Calculated properties

- K3Zn6N5 in P63/mmc: r²SCAN+rVV10 formation energy from the elements 0.15 eV/atom
- Y7Te8I5 in P1: r²SCAN+rVV10 formation energy from the elements -1.63 eV/atom
- Rb2Ga2Se3 in C2/m: r²SCAN+rVV10 formation energy from the elements -1.07 eV/atom
- Pd2Au10Sn3 in Cm: r²SCAN formation energy from the elements -0.09 eV/atom
- In4Al5Sb9 in I-4m2: r²SCAN+rVV10 formation energy from the elements -0.21 eV/atom
- Be2Ge3As2Te in P-4m2: r²SCAN+rVV10 formation energy from the elements -0.22 eV/atom
- KH2S3 in P-1: r²SCAN formation energy from the elements -0.48 eV/atom
- Zr5Si3C in P63/mcm: r²SCAN formation energy from the elements -0.93 eV/atom
- NiZrTe2 in P3m1: r²SCAN+rVV10 formation energy from the elements -0.73 eV/atom
- KYTh2O6 in P-3m1: r²SCAN formation energy from the elements -3.60 eV/atom
- Mg8PdCd7Si16P32 in P-4: r²SCANh formation energy from the elements -0.41 eV/atom
- Ba2MgTe3 in Pnma: r²SCAN formation energy from the elements -1.76 eV/atom
- RbSr3Cu11CoO16 in C2/m: HSE06 formation energy from the elements -1.17 eV/atom
- Ni5Pt3 in Cmmm: r²SCAN formation energy from the elements -0.10 eV/atom
- AgCdZnAlS4 in I-4: r²SCAN+rVV10 formation energy from the elements -0.88 eV/atom
- chalcopyrite CuGaS2 in I-42d: r²SCAN formation energy from the elements -0.71 eV/atom
- ordered Mg0.7Zn0.3O in Cmmm: HSE06 formation energy from the elements -2.39 eV/atom
- Li3TlTiSe4 in Pnma: r²SCAN+rVV10 formation energy from the elements -1.19 eV/atom
- ZrTaS4 in Pmc21: rev-vdW-DF2 formation energy from the elements -1.34 eV/atom
- In2Se5 in C2/c: r²SCAN+rVV10 formation energy from the elements -0.46 eV/atom
- Li3Mg2Zn7In3Se2S13 in P1: r²SCAN formation energy from the elements -1.09 eV/atom
- HfPt5Si in P4/mmm: r²SCAN formation energy from the elements -0.85 eV/atom
- Bi2S3 in Fddd: r²SCAN+rVV10 formation energy from the elements -0.41 eV/atom [observed: Bi2S3 (bismuthinite, Pnma): formation enthalpy = -34.2 kcal/mol]
- Nb11RuSi24 in C222: r²SCAN formation energy from the elements -0.35 eV/atom
- LiSrCaMg2AlN4 in C2/m: r²SCAN formation energy from the elements -1.01 eV/atom
- CsAgTe in P-1, non-spin-polarized: r²SCAN+rVV10 formation energy from the elements -0.75 eV/atom
- Lu21In6HfN28 in R-3: r²SCAN formation energy from the elements -1.60 eV/atom
- ZnGa2GeP4 in I-42m: HSE06 formation energy from the elements -0.40 eV/atom
- ScGeV2N2 in P63/mmc: r²SCAN formation energy from the elements -1.26 eV/atom
- CuAlO2 in P41212: HSE06 formation energy from the elements -2.05 eV/atom
- KB4O6 in R-3: r²SCAN formation energy from the elements -2.46 eV/atom
- Sr3LaO4 in P4/mmm: r²SCAN+rVV10 formation energy from the elements -3.03 eV/atom